Simulation summary

r2SCAN meta-GGA gives CeRuSi (space group P4/nmm) an absorptive part of the interband relative permittivity at 0.5 eV of 26, an absorptive part of the interband relative permittivity at 0.75 eV of 37, an absorptive part of the interband relative permittivity at 1 eV of 27, an absorptive part of the interband relative permittivity at 1.25 eV of 25, an absorptive part of the interband relative permittivity at 1.5 eV of 21 and an absorptive part of the interband relative permittivity at 2 eV of 17.
r2SCAN+rVV10 gives Y3ZnTe2 (space group Immm) an absorptive part of the interband relative permittivity at 3 eV of 7.8 and an absorptive part of the interband relative permittivity at 5 eV of 6.3.
r2SCAN meta-GGA predicts that Y2ReC2 (space group Pnma) has an absorptive part of the interband relative permittivity at 0.5 eV of 23, an absorptive part of the interband relative permittivity at 0.75 eV of 19, an absorptive part of the interband relative permittivity at 1 eV of 16, an absorptive part of the interband relative permittivity at 1.25 eV of 15, an absorptive part of the interband relative permittivity at 1.5 eV of 17 and an absorptive part of the interband relative permittivity at 2 eV of 13.
r2SCAN meta-GGA gives Cu2AgZn3 (space group P4/mmm) an absorptive part of the interband relative permittivity at 3 eV of 11 and an absorptive part of the interband relative permittivity at 5 eV of 4.3.
r2SCAN meta-GGA predicts that Ta2Rh3Pd3 (space group Pmmm) has an absorptive part of the interband relative permittivity at 3 eV of 33 and an absorptive part of the interband relative permittivity at 5 eV of 9.2.
r2SCAN meta-GGA predicts that SrLaZnGa (space group F-43m) has an absorptive part of the interband relative permittivity at 3 eV of 5.0 and an absorptive part of the interband relative permittivity at 5 eV of 5.0.
r2SCAN meta-GGA gives Ag6ZnGa8 (space group R-3) an absorptive part of the interband relative permittivity at 0.5 eV of 157, an absorptive part of the interband relative permittivity at 0.75 eV of 90, an absorptive part of the interband relative permittivity at 1 eV of 64, an absorptive part of the interband relative permittivity at 1.25 eV of 49, an absorptive part of the interband relative permittivity at 1.5 eV of 40 and an absorptive part of the interband relative permittivity at 2 eV of 29.
r2SCAN meta-GGA predicts that Ag2Zn3Al7 (space group P2/m) has an absorptive part of the interband relative permittivity at 0.5 eV of 174, an absorptive part of the interband relative permittivity at 0.75 eV of 108, an absorptive part of the interband relative permittivity at 1 eV of 79, an absorptive part of the interband relative permittivity at 1.25 eV of 64, an absorptive part of the interband relative permittivity at 1.5 eV of 50 and an absorptive part of the interband relative permittivity at 2 eV of 30.